Calculations on substitutional Cu on the Co site (Cu(Co)) in Zr₂Co₆B (Fm3̄m) (1 of 24 replaced) with PET-OMat-S (machine-learned potential) yield a substitutional energy of 0.36 eV.
Calculations on O substituting for N (site 4 of 4) in TaNb2N3 (Imm2) (1 in 12) with MACE-MPA-0 (machine-learned potential) yield a substitutional energy of -0.49 eV.